crystal, system, functional, remark, adsorbate binding energy E_b (more negative = stronger binding) [eV]
EtOH adsorbed on α-quartz SiO2(0001) with 9.7 F per nm², "not dissociated, surface concentration 0.70E14 cm-2", HSE06-D3//r²SCAN+rVV10, not checked against measurements, -0.41